## β-silicon nitride, complex of hafnium substituting for silicon and magnesium substituting for silicon, charge 0, C1 symmetry, atom: the defect's Mg, with 4 N as neighbours
r2SCAN meta-GGA results
largest eigenvalue of the on-site force-constant matrix (all other atoms held fixed): 24.3 eV/Å²
on-site IFC (intermediate axis, other atoms fixed): 18.7 eV/Å²
lowest eigenvalue of the single-atom Hessian (all other atoms frozen): 10.6 eV/Å²

## 4H-SiC [P63mc], interstitial H next to interstitial O, 4H polytype, charge -1, Cs symmetry, atom: the defect's H, with 3 Si as neighbours
r2SCAN meta-GGA results
remark: the structure may be metastable in r2SCAN
largest eigenvalue of the on-site force-constant matrix (all other atoms held fixed): 16.6 eV/Å²
on-site IFC (intermediate axis, other atoms fixed): 7.46 eV/Å²
lowest eigenvalue of the single-atom Hessian (all other atoms frozen): 6.51 eV/Å²
harmonic ZPE(H) − ZPE(D): 87 meV

## alpha-quartz silica, complex of magnesium substituting for silicon and nitrogen substituting for oxygen, charge +2, C1 symmetry, atom: the defect's N, with 2 O as neighbours
r2SCAN meta-GGA results
largest eigenvalue of the on-site force-constant matrix (all other atoms held fixed): 46.5 eV/Å²
on-site IFC (intermediate axis, other atoms fixed): 11.0 eV/Å²
lowest eigenvalue of the single-atom Hessian (all other atoms frozen): 3.44 eV/Å²

## monoclinic HfO2 [P21/c], vacancy of O next to interstitial H, charge +1, at a 3-fold site of O, C1 symmetry, atom: the defect's H, with 3 Hf and 2 O as neighbours
r2SCAN meta-GGA results
remark: the H fills the vacancy
largest eigenvalue of the on-site force-constant matrix (all other atoms held fixed): 6.61 eV/Å²
on-site IFC (intermediate axis, other atoms fixed): 4.44 eV/Å²
lowest eigenvalue of the single-atom Hessian (all other atoms frozen): 2.10 eV/Å²
harmonic ZPE(H) − ZPE(D): 57 meV

## silicon (Si), complex of a substitutional boron atom and a substitutional platinum atom, charge 0, Cs but nearly C3v symmetry, atom: the defect's B, with 3 Si and 1 Pt as neighbours
r2SCAN meta-GGA results
largest eigenvalue of the on-site force-constant matrix (all other atoms held fixed): 12.5 eV/Å²
on-site IFC (intermediate axis, other atoms fixed): 10.4 eV/Å²
lowest eigenvalue of the single-atom Hessian (all other atoms frozen): 9.26 eV/Å²

## HfSiO4 [I41/amd], Si on Hf's site next to interstitial H, charge -1, C1 symmetry, atom: the defect's Si, with 1 H and 3 O as neighbours
r2SCAN meta-GGA results
largest eigenvalue of the on-site force-constant matrix (all other atoms held fixed): 47.8 eV/Å²
on-site IFC (intermediate axis, other atoms fixed): 36.1 eV/Å²
lowest eigenvalue of the single-atom Hessian (all other atoms frozen): 22.6 eV/Å²

## germanium (Ge), substitutional oxygen atom, at the measured lattice, charge -2, Cs symmetry, atom: the defect's O, with 2 Ge as neighbours
r2SCAN meta-GGA results
largest eigenvalue of the on-site force-constant matrix (all other atoms held fixed): 25.1 eV/Å²
on-site IFC (intermediate axis, other atoms fixed): 3.03 eV/Å²
lowest eigenvalue of the single-atom Hessian (all other atoms frozen): 1.00 eV/Å²

## alpha-alumina [R3̄c], complex of carbon substituting for aluminum and an oxygen interstitial, charge -3, C1 symmetry, atom: the defect's O, with 1 C and 2 Al as neighbours
r2SCAN meta-GGA results
largest eigenvalue of the on-site force-constant matrix (all other atoms held fixed): 74.4 eV/Å²
on-site IFC (intermediate axis, other atoms fixed): 26.6 eV/Å²
lowest eigenvalue of the single-atom Hessian (all other atoms frozen): 12.6 eV/Å²

## zinc-blende InP [F-43m], C on P's site next to interstitial H, charge 0, C3v symmetry, atom: the defect's H, with 1 C as neighbours
r2SCAN meta-GGA results
largest eigenvalue of the on-site force-constant matrix (all other atoms held fixed): 27.8 eV/Å²
on-site IFC (intermediate axis, other atoms fixed): 1.54 eV/Å²
lowest eigenvalue of the single-atom Hessian (all other atoms frozen): 1.54 eV/Å²
harmonic ZPE(H) − ZPE(D): 71 meV

## aluminum nitride (AlN), nitrogen-on-aluminum antisite defect, charge 0, Cs symmetry, atom: the defect's N, with 3 N as neighbours
r2SCAN meta-GGA results
largest eigenvalue of the on-site force-constant matrix (all other atoms held fixed): 19.3 eV/Å²
on-site IFC (intermediate axis, other atoms fixed): 17.3 eV/Å²
lowest eigenvalue of the single-atom Hessian (all other atoms frozen): 15.9 eV/Å²

## HfZrO4 [Pc], F on O's site next to interstitial H, polar orthorhombic phase, Hf and Zr in alternate (001) planes, charge -2, at a 3-fold site of O, C1 symmetry, atom: the defect's F, with 1 Hf, 1 H, 2 Zr and 4 O as neighbours
r2SCAN meta-GGA results
largest eigenvalue of the on-site force-constant matrix (all other atoms held fixed): 12.3 eV/Å²
on-site IFC (intermediate axis, other atoms fixed): 8.66 eV/Å²
lowest eigenvalue of the single-atom Hessian (all other atoms frozen): 5.01 eV/Å²

## gallium nitride (GaN), complex of boron substituting for gallium and magnesium substituting for gallium, charge -1, C1 symmetry, atom: the defect's B, with 4 N as neighbours
r2SCAN meta-GGA results
largest eigenvalue of the on-site force-constant matrix (all other atoms held fixed): 19.0 eV/Å²
on-site IFC (intermediate axis, other atoms fixed): 14.4 eV/Å²
lowest eigenvalue of the single-atom Hessian (all other atoms frozen): 13.7 eV/Å²